Relaxed structures from a DFT study of Al on Zr's site next to interstitial H in ZrO2 (P21/c)

They can include metastable forms, forms that only their symmetry keeps from distorting, and reference structures, such as a clean host or a free molecule. Many lattices were held, and may come from another functional. Learned potentials proposed many of the starting structures, and made any amorphous part.

A supercell with the defect (1 Al, 1 H, 96 O and 47 Zr atoms, charge +1, net moment 1 μB), relaxed in HSE06:
145
Lattice="-4.2917 -10.4497 -5.2508 4.2917 -10.4497 5.2508 -11.1685 5.2249 5.2802" pbc="T T T"
Zr -3.384 -10.223 -3.725
O -4.954 -9.098 -2.75
O -4.495 -11.791 -2.495
O -4.508 -6.548 -2.503
O -2.625 -14.782 -1.83
O -7.763 -9.528 -1.81
O -2.621 -9.547 -1.837
O -2.618 -4.326 -1.842
Zr -6.052 -10.668 -1.508
Zr -6.06 -5.431 -1.514
Zr -3.812 -13.288 -1.096
Zr -8.966 -8.043 -1.077
Zr -3.82 -8.05 -1.108
O -2.122 -17.402 -0.787
O -7.255 -12.164 -0.77
O -2.105 -12.168 -0.786
O -12.418 -6.941 -0.758
O -7.271 -6.899 -0.766
O -2.109 -6.932 -0.806
O -0.229 -19.629 -0.123
O -5.371 -14.442 -0.109
O -0.229 -14.416 -0.128
O -10.527 -9.177 -0.114
O -5.386 -9.168 -0.119
O -0.222 -9.182 -0.138
O -0.237 -3.953 -0.118
O -10.517 -3.949 -0.121
O -5.409 -3.922 -0.127
O -4.924 -11.721 0.135
O -4.93 -6.475 0.125
O -10.09 -6.488 0.162
O -4.732 -1.427 0.335
O -3.062 -13.945 0.805
O -8.197 -8.725 0.811
O -3.063 -8.708 0.779
O -13.347 -3.512 0.813
O -8.184 -3.489 0.756
O -3.082 -3.476 0.795
Zr -1.345 -18.054 1.097
Zr -6.492 -12.835 1.114
Zr -1.371 -12.814 1.139
Zr -11.653 -7.616 1.138
Zr -6.486 -7.61 1.114
Zr -1.346 -7.605 1.081
Zr -11.648 -2.385 1.125
Zr -1.337 -2.387 1.106
Zr -6.504 -2.435 1.2
Zr -4.25 -15.465 1.53
Zr 0.907 -15.45 1.511
Zr -9.398 -10.223 1.546
Zr -4.234 -10.219 1.525
Zr 0.908 -10.231 1.529
Zr -4.241 -5.004 1.53
Zr 0.904 -5.008 1.529
Zr -9.392 -5.004 1.554
Zr -4.22 0.256 1.558
O -2.545 -16.559 1.848
O -2.496 -11.267 1.825
O -2.533 -6.105 1.827
O -7.7 -0.918 1.848
O -7.678 -11.344 1.853
O -12.844 -6.123 1.868
O -7.687 -6.119 1.858
O -2.527 -0.885 1.858
O -5.815 -14.332 2.524
O -0.639 -14.297 2.493
O -10.963 -9.105 2.523
O -5.784 -9.117 2.523
O -0.709 -9.112 2.467
O -10.953 -3.878 2.514
O -5.811 -3.894 2.527
O -0.665 -3.884 2.507
O -5.804 1.361 2.485
O -5.364 -16.994 2.782
O -10.512 -11.793 2.779
O -5.337 -11.799 2.768
O -10.511 -6.556 2.795
O -5.354 -6.579 2.76
O -0.212 -6.589 2.755
O -5.373 -1.353 2.794
O -10.513 -1.336 2.769
O -0.305 -11.693 2.897
O -8.634 -14.778 3.433
O -3.45 -14.697 3.402
Al -1.741 -10.438 3.362
O -3.397 -9.552 3.406
O -8.628 -9.547 3.436
O 1.69 -9.53 3.389
O -8.606 -4.3 3.412
O -3.48 -4.336 3.428
O -8.628 0.911 3.43
Zr -6.927 -10.666 3.744
Zr -1.766 -5.462 3.73
Zr -6.94 -15.904 3.761
Zr -12.089 -10.684 3.76
Zr -6.917 -5.468 3.755
Zr -12.088 -5.449 3.763
Zr -12.082 -0.217 3.753
Zr -6.929 -0.219 3.755
Zr -4.724 -13.31 4.132
Zr 0.484 -13.271 4.109
Zr -4.644 -8.1 4.147
Zr 0.454 -8.118 4.147
Zr -9.83 -13.284 4.174
Zr -9.843 -8.067 4.184
Zr -9.828 -2.837 4.171
Zr -4.665 -2.843 4.186
Zr -9.84 2.395 4.186
O -8.104 -12.168 4.481
O 2.2 -12.165 4.458
O -2.846 -11.925 4.483
O -2.963 -6.956 4.474
O -8.134 -6.927 4.492
O -8.123 -1.702 4.487
H -3.335 -11.154 4.814
O -1.017 -9.551 4.978
O -6.24 -9.188 5.151
O -6.237 -3.962 5.152
O -10.946 -11.728 5.405
O -5.748 -11.723 5.384
O -0.656 -6.572 5.398
O -5.784 -6.503 5.396
O -10.944 -1.267 5.397
O -5.79 -1.271 5.408
O -10.94 3.955 5.408
O -10.953 -6.51 5.454
O -3.897 -8.782 6.035
O -9.057 -8.744 6.06
O 1.205 -8.706 6.052
O -9.062 -3.525 6.053
O -3.899 -3.522 6.063
O -9.066 1.707 6.068
Zr -7.355 -7.613 6.37
Zr -2.25 -7.603 6.385
Zr -7.359 -2.388 6.379
Zr -5.137 -10.224 6.822
Zr -5.125 -5.001 6.794
O -8.546 -11.344 7.101
O -8.572 -6.145 7.126
O -3.412 -6.149 7.115
O -8.557 -0.905 7.116
O -6.679 -9.1 7.786
O -6.672 -3.883 7.775
O -6.222 -6.562 8.024
Zr -7.783 -5.449 9.004
